Computed values

Crystal & Case & Functional & Remark & Result \\
\hline
superlattice of alternating (110) layers of perovskite BaTiO$_3$ and CaTiO$_3$ & 1 and 1 cation planes in turn, stress-free, space group Amm2, pseudocubic axes a ≤ b & PBEsol on r²SCAN+rVV10 geometries & this method missed its lab check; functionals give different forms of the perovskite cell & optical permittivity along a 5.74; optical permittivity along b 4.94; optical permittivity along c 5.75 \\
freestanding (100)-oriented Hf$_{0.5}$Zr$_{0.5}$O$_2$ thin film 4 cation layers thick, cut from the ferroelectric orthorhombic Pca2_1 phase & c-axis polarization, alternating hafnium and zirconium planes, H$_2$O uptake of 2 per 26 Å² per side & r²SCAN+rVV10 & not checked against measurements & energy relative to the bulk monoclinic (P21/c) phase and free H2O at 0 K 9.9 meV per cation \\
a-Si$_2$N$_2$O (1.7 NH$_2$ nm⁻², 3.4 OH nm⁻², 3.4 NH nm⁻²) & etch step (*N)(*O)2SiF + H2O(g) → (*O)2SiF(OH) + *NH (H2O breaking the Si-N back bond), at the reacting Si, whose initial neighbours F, O, O and N sit at 1.59, 1.62, 1.62 and 1.70 Å, with cleavage of the 1.70 Å bond, lateral cell area 1.18 nm² & HSE06-D3(BJ)//r²SCAN+rVV10 & its edge-sharing tetrahedra may be unusually reactive; one patch of a glass that a learned potential made; one site of one small amorphous model; the path runs on past a lower adduct; the surface is metastable, as it has a lower form & calculated gap of the thin slab with its surface states (with the products adsorbed) 5.17 eV \\
β-Ga$_2$O$_3$ & Ga-site Fe complexed with Ga-site Be (FeGa–BeGa), -1 charge state, spin-5/2, at Ga sites with 4 and 6 O neighbors at average distances of 1.84 and 2.00 Å respectively, near-C1 symmetry & DD-PBE0 on HSE06 geometries & - & net spin on all the Be atoms 0.01 electrons; net spin on all the Fe atoms 4.30 electrons; net spin on all the Ga atoms 0.03 electrons; net spin on all the O atoms 0.67 electrons \\